According to r²SCAN, antimony replacing silicon at the interface between WSi2(110) and Si(001) (incorporated dose: 1.12x10^14 at/cm2) (remark: a nearly equal site gives another shift; an idealized interface; this method failed its lab check) has a barrier height for electrons (ΦB,n) of 0.45 eV and a hole Schottky barrier height of 0.33 eV.
At the r2SCAN with HSE06 band edges level, Ho on AlGaSb2(001) (remark: this method failed a lab check: a barrier's change between two contacts on one III–V crystal; this method failed a lab check: a barrier's change between two nitrides or other such compounds on Si or Ge; 4f levels left out) shows an electron injection barrier of 0.11 eV and a hole injection barrier of 0.74 eV.
When Pt on Ga2O3 (β) is measured, the Schottky barrier for electrons is 1.04 eV (298 K, Pt/Au contact on bulk crystal). According to r2SCAN with HSE06 band edges, Pt on top of β-Ga2O3(001) (remark: this method failed its lab check) has an electron injection barrier of 1.49 eV and a hole injection barrier of 2.69 eV.
At the r2SCAN+rVV10 with HSE06 band edges level, the Rh(111)–β-NaFeO2-type MgSiN2(010) interface shows an electron injection barrier of 3.15 eV.
According to r2SCAN with HSE06 band edges, CaMg2 on top of 4H-SiC(000-1) (remark: this method failed its lab check) has an electron injection barrier of 2.43 eV and a hole injection barrier of 0.70 eV.
According to r2SCAN with HSE06 band edges, LaSn3 on GaN(000-1) (remark: this method failed its lab check) has an electron injection barrier of 1.26 eV and a hole injection barrier of 1.89 eV.
At the r2SCAN+rVV10 with HSE06 band edges level, the Fe(110)–sinoite-type Si2N2O(010) interface shows an electron injection barrier of 3.93 eV.
At the r2SCAN with HSE06 band edges level, TiSi on top of Si(111), with interfacial S (remark: this method failed its lab check) shows an electron injection barrier of 0.41 eV and a hole injection barrier of 0.71 eV.